Relaxed structures from a DFT study of the reaction NbI5* → NbI4* + I* on Si-terminated NbSi2(10-12) precovered with 3.3 N(CH3)2 per nm²

They can include metastable forms and reference structures, such as a clean host or a free molecule. Learned potentials proposed many of the starting structures, and made any amorphous part.

A slab (C10H30N5Nb27Si60), relaxed in rev-vdW-DF2 with the first 45 atoms held:
132
Lattice="14.3393 0 0 -4.658 10.7008 0 0 0 25" pbc="T T F"
Si 10.837 1.617 6
Si 6.56 2.243 6.037
Si -0.275 5.184 6
Si 9.787 5.81 6.037
Si 2.952 8.751 6
Si -1.325 9.377 6.037
Si 13.782 0.504 6.487
Si 2.67 4.071 6.487
Si 5.897 7.638 6.487
Nb 8.364 0.541 6.881
Si 4.105 1.081 6.863
Nb 11.592 4.108 6.881
Si 7.332 4.648 6.863
Nb 0.479 7.674 6.881
Si 10.559 8.215 6.863
Nb 0.284 2.986 7.313
Nb 3.511 6.553 7.313
Nb 6.738 10.12 7.313
Nb 1.702 0.082 7.744
Nb 4.929 3.648 7.744
Nb 8.156 7.215 7.744
Si 9.119 3.031 7.763
Si -1.993 6.598 7.763
Si 1.234 10.165 7.763
Si 12.238 1.901 8.138
Si 1.126 5.468 8.138
Si 4.353 9.035 8.138
Si 6.803 2.023 8.588
Si 2.526 2.649 8.626
Si 10.03 5.59 8.588
Si 5.753 6.216 8.626
Si -1.082 9.157 8.588
Si 8.981 9.783 8.626
Si 9.748 0.911 9.076
Si -1.364 4.478 9.076
Si 1.863 8.045 9.076
Nb 4.331 0.947 9.47
Si 0.071 1.487 9.451
Nb 7.558 4.514 9.47
Si 3.298 5.054 9.451
Nb 10.785 8.081 9.47
Si 6.525 8.621 9.451
Nb 10.589 3.393 9.901
Nb -0.523 6.96 9.901
Nb 2.704 10.526 9.901
Nb 12.008 0.495 10.32
Si 5.083 3.418 10.319
Nb 0.885 4.071 10.3
Si 8.302 6.983 10.308
Si -2.807 10.548 10.315
Nb 4.118 7.675 10.382
Si 8.212 2.292 10.718
Si 11.452 5.853 10.715
Si 0.284 9.425 10.723
Si 12.826 3.047 11.147
Si 4.992 10.252 11.146
Si 2.715 2.436 11.203
Si 5.957 6.001 11.157
Si 1.752 6.639 11.236
Si 9.183 9.573 11.213
Si 8.973 4.858 11.687
Si -2.16 8.468 11.738
Si 5.707 1.329 11.753
Nb 0.321 1.378 12.013
Nb 6.793 8.486 12.007
Nb 3.559 4.941 12.053
Si 2.372 9.01 12.099
Si 10.425 1.855 12.198
Si -0.713 5.446 12.19
Nb 3.323 0.224 12.408
Nb 6.552 3.808 12.402
Nb 9.786 7.355 12.388
Nb 7.943 0.798 12.85
Si 1.117 3.835 12.885
Nb 11.179 4.384 12.894
Nb 0.072 7.914 12.907
Si 12.288 0.21 12.976
Si 7.459 6.231 13.111
Si 4.524 9.051 13.135
Si 4.083 2.647 13.169
Si -3.767 9.796 13.189
Si 12.941 2.627 13.52
Si 8.797 3.162 13.56
Si 4.934 6.68 13.579
Si -2.33 6.787 13.552
Si 0.916 10.3 13.622
Si 1.755 6.03 13.85
N 6.729 0.381 14.847
N 9.911 3.834 14.865
N -1.286 7.415 14.908
H 5.802 2.293 14.995
H 9.061 5.768 15.129
H -1.948 9.43 15.078
H 10.656 1.857 15.172
H 2.291 3.541 15.333
H -0.699 5.397 15.295
N 5.249 6.649 15.326
H 2.939 9.189 15.281
H 4.743 4.614 15.46
N 2.065 5.634 15.542
H 5.925 8.643 15.488
C 6.262 1.534 15.64
C 9.473 4.947 15.728
C -1.682 8.58 15.718
C 10.418 2.76 15.751
C -1.014 6.297 15.84
C 2.695 10.129 15.789
H 6.408 4.992 15.983
C 5.358 5.359 15.981
C 6.006 7.679 16.014
C 2.1 4.299 16.109
H 7.085 7.426 16.081
H 1.777 7.624 16.135
H 7.125 1.997 16.151
H 3.627 10.563 16.194
H 11.331 3.104 16.264
H 10.337 5.333 16.294
H 5.521 1.215 16.398
H -1.927 6.057 16.418
H -2.545 8.338 16.367
H -0.831 8.883 16.354
H 9.656 2.502 16.511
H 8.707 4.604 16.451
H -0.231 6.588 16.549
C 2.171 6.683 16.541
H 1.138 4.046 16.602
H 2.008 9.918 16.631
H 3.22 6.853 16.844
H 2.896 4.211 16.87
H 5.022 5.426 17.033
H 5.625 7.81 17.044
H 1.593 6.428 17.45
